At the r2SCAN with spin–orbit coupling level, In₁₂Ga₄Ir₂O₁₅ in Pnn2, #34 shows a spin-splitting energy ΔE (VB) of 6 meV, a linear-in-k valence-band spin-splitting parameter of 0.09 eV Å, a conduction-electron spin splitting of 0.00 meV and a spin-splitting coefficient αCB of 0.07 eV Å. At the r2SCAN with spin–orbit coupling level, Ca₃AlP₃ in P1̄, #2 shows a spin-splitting energy ΔE (VB) of 0.00 meV, a linear-in-k valence-band spin-splitting parameter of 0.00 eV Å, a conduction-electron spin splitting of 0.00 meV and a spin-splitting coefficient αCB of 0.00 eV Å. At the r2SCAN with spin–orbit coupling level, K₃Na₂I₃Br₂ in I4/mmm, #139 shows a spin-splitting energy ΔE (VB) of 0.00 meV, a linear-in-k valence-band spin-splitting parameter of 0.00 eV Å, a conduction-electron spin splitting of 0.00 meV and a spin-splitting coefficient αCB of 0.00 eV Å. At the r2SCAN with spin–orbit coupling level, Cd3TeS2 in Fdd2 shows a spin-splitting energy ΔE (VB) of 0.00 meV, a linear-in-k valence-band spin-splitting parameter of 0.09 eV Å and a conduction-electron spin splitting of 0.00 meV. At the r2SCAN with spin–orbit coupling level, Na2SnSiS4 in Pmn21 shows a spin-splitting energy ΔE (VB) of 0.00 meV and a conduction-electron spin splitting of 0.00 meV. According to r2SCAN with spin–orbit coupling, C₄H₃N₃ in Pc, #7 has a spin-splitting energy ΔE (VB) of 0.00 meV and a conduction-electron spin splitting of 0.00 meV. At the r2SCAN with spin–orbit coupling level, Fr₃Sr₂F₇ in I4/mmm, #139 shows a spin-splitting energy ΔE (VB) of 0.00 meV, a linear-in-k valence-band spin-splitting parameter of 0.00 eV Å, a conduction-electron spin splitting of 0.00 meV and a spin-splitting coefficient αCB of 0.00 eV Å. At the r2SCAN with spin–orbit coupling level, C₁₂S₂Cl₁₀ in C2/c, #15 shows a spin-splitting energy ΔE (VB) of 0.00 meV, a linear-in-k valence-band spin-splitting parameter of 0.00 eV Å, a conduction-electron spin splitting of 0.00 meV and a spin-splitting coefficient αCB of 0.00 eV Å. At the r2SCAN with spin–orbit coupling level, BaAg2S2 in Pnma shows a spin-splitting energy ΔE (VB) of 0.00 meV, a linear-in-k valence-band spin-splitting parameter of 0.00 eV Å, a conduction-electron spin splitting of 0.00 meV and a spin-splitting coefficient αCB of 0.00 eV Å. According to r2SCAN with spin–orbit coupling, Sr₄N₂BrCl in R3̄m, #166 has a spin-splitting energy ΔE (VB) of 0.00 meV, a linear-in-k valence-band spin-splitting parameter of 0.00 eV Å, a conduction-electron spin splitting of 0.00 meV and a spin-splitting coefficient αCB of 0.00 eV Å. At the r2SCAN with spin–orbit coupling level, NaY(PO4)F in C2/m shows a spin-splitting energy ΔE (VB) of 0.00 meV, a linear-in-k valence-band spin-splitting parameter of 0.00 eV Å, a conduction-electron spin splitting of 0.00 meV and a spin-splitting coefficient αCB of 0.00 eV Å. At the r2SCAN with spin–orbit coupling level, CsInP₂O₇ in P2₁/c, #14 shows a spin-splitting energy ΔE (VB) of 0.00 meV, a linear-in-k valence-band spin-splitting parameter of 0.00 eV Å, a conduction-electron spin splitting of 0.00 meV and a spin-splitting coefficient αCB of 0.00 eV Å. At the r2SCAN with spin–orbit coupling level, Tl₂CS₃ in C2/c, #15 shows a spin-splitting energy ΔE (VB) of 0.00 meV, a linear-in-k valence-band spin-splitting parameter of 0.00 eV Å, a conduction-electron spin splitting of 0.00 meV and a spin-splitting coefficient αCB of 0.00 eV Å. At the r2SCAN with spin–orbit coupling level, Tl₃I₂Br in Immm, #71 shows a spin-splitting energy ΔE (VB) of 0.00 meV, a linear-in-k valence-band spin-splitting parameter of 0.00 eV Å, a conduction-electron spin splitting of 0.00 meV and a spin-splitting coefficient αCB of 0.00 eV Å. At the r2SCAN with spin–orbit coupling level, Hg₂TeO₄ in C2/c, #15 shows a spin-splitting energy ΔE (VB) of 0.00 meV, a linear-in-k valence-band spin-splitting parameter of 0.00 eV Å, a conduction-electron spin splitting of 0.00 meV and a spin-splitting coefficient αCB of 0.00 eV Å. According to r2SCAN with spin–orbit coupling, Na₂LiSc₃Se₆ in C2/m, #12 has a spin-splitting energy ΔE (VB) of 0.00 meV, a linear-in-k valence-band spin-splitting parameter of 0.00 eV Å, a conduction-electron spin splitting of 0.00 meV and a spin-splitting coefficient αCB of 0.00 eV Å. At the r2SCAN with spin–orbit coupling level, Bi₃InMo₂O₁₂ in C2/c, #15 shows a spin-splitting energy ΔE (VB) of 0.00 meV, a linear-in-k valence-band spin-splitting parameter of 0.00 eV Å, a conduction-electron spin splitting of 0.00 meV and a spin-splitting coefficient αCB of 0.00 eV Å. At the r2SCAN with spin–orbit coupling level, C7H9NO in P21/c shows a spin-splitting energy ΔE (VB) of 0.00 meV, a linear-in-k valence-band spin-splitting parameter of 0.00 eV Å, a conduction-electron spin splitting of 0.00 meV and a spin-splitting coefficient αCB of 0.00 eV Å. According to r2SCAN with spin–orbit coupling, MgIn2GeO6 in R3 has a spin-splitting energy ΔE (VB) of 8 meV and a conduction-electron spin splitting of 0.00 meV. At the r2SCAN with spin–orbit coupling level, NbON in P2₁/m, #11 shows a spin-splitting energy ΔE (VB) of 0.00 meV, a linear-in-k valence-band spin-splitting parameter of 0.00 eV Å, a conduction-electron spin splitting of 0.00 meV and a spin-splitting coefficient αCB of 0.00 eV Å. At the r2SCAN with spin–orbit coupling level, NaAc₅S₈ in I4̄, #82 shows a spin-splitting energy ΔE (VB) of 3 meV, a linear-in-k valence-band spin-splitting parameter of 0.10 eV Å and a conduction-electron spin splitting of 0.00 meV. According to r2SCAN with spin–orbit coupling, Cs₅Rb₃Cl₈ in R3̄m, #166 has a spin-splitting energy ΔE (VB) of 0.00 meV, a linear-in-k valence-band spin-splitting parameter of 0.00 eV Å, a conduction-electron spin splitting of 0.00 meV and a spin-splitting coefficient αCB of 0.00 eV Å. At the r2SCAN with spin–orbit coupling level, Cs₂HgZn₂H₆ in P1̄, #2 shows a spin-splitting energy ΔE (VB) of 0.00 meV, a linear-in-k valence-band spin-splitting parameter of 0.00 eV Å, a conduction-electron spin splitting of 0.00 meV and a spin-splitting coefficient αCB of 0.00 eV Å. At the r2SCAN with spin–orbit coupling level, BaLuCuTe₂Se in Cmcm, #63 shows a spin-splitting energy ΔE (VB) of 0.00 meV, a linear-in-k valence-band spin-splitting parameter of 0.00 eV Å, a conduction-electron spin splitting of 0.00 meV and a spin-splitting coefficient αCB of 0.00 eV Å. According to r2SCAN with spin–orbit coupling, CsBaSb in P63/mmc has a spin-splitting energy ΔE (VB) of 0.00 meV, a linear-in-k valence-band spin-splitting parameter of 0.00 eV Å, a conduction-electron spin splitting of 0.00 meV and a spin-splitting coefficient αCB of 0.00 eV Å. According to r2SCAN with spin–orbit coupling, Rb₃ZnB₅O₁₀ in P2₁/c, #14 has a spin-splitting energy ΔE (VB) of 0.00 meV, a linear-in-k valence-band spin-splitting parameter of 0.00 eV Å, a conduction-electron spin splitting of 0.00 meV and a spin-splitting coefficient αCB of 0.00 eV Å. At the r2SCAN with spin–orbit coupling level, Tl2In2TeSe3 in Fmm2 shows a spin-splitting energy ΔE (VB) of 8 meV, a linear-in-k valence-band spin-splitting parameter of 0.36 eV Å, a conduction-electron spin splitting of 8 meV and a spin-splitting coefficient αCB of 0.22 eV Å. At the r2SCAN with spin–orbit coupling level, Ce₂AcCuN₄ in Cmcm, #63 shows a spin-splitting energy ΔE (VB) of 0.00 meV, a linear-in-k valence-band spin-splitting parameter of 0.00 eV Å, a conduction-electron spin splitting of 0.00 meV and a spin-splitting coefficient αCB of 0.00 eV Å. At the r2SCAN with spin–orbit coupling level, TlScSe₄ in P4/nbm, #125 shows a spin-splitting energy ΔE (VB) of 0.00 meV, a linear-in-k valence-band spin-splitting parameter of 0.00 eV Å, a conduction-electron spin splitting of 0.00 meV and a spin-splitting coefficient αCB of 0.00 eV Å. According to r2SCAN with spin–orbit coupling, KMg₂AlF₈ in C2/m, #12 has a spin-splitting energy ΔE (VB) of 0.00 meV, a linear-in-k valence-band spin-splitting parameter of 0.00 eV Å, a conduction-electron spin splitting of 0.00 meV and a spin-splitting coefficient αCB of 0.00 eV Å. According to r2SCAN with spin–orbit coupling, Na₂Nb₂Se₃S in P3m1, #156 has a spin-splitting energy ΔE (VB) of 0.00 meV and a conduction-electron spin splitting of 8 meV. At the r2SCAN with spin–orbit coupling level, C₇H₁₂O₄ in C2, #5 shows a spin-splitting energy ΔE (VB) of 0.00 meV and a conduction-electron spin splitting of 0.00 meV.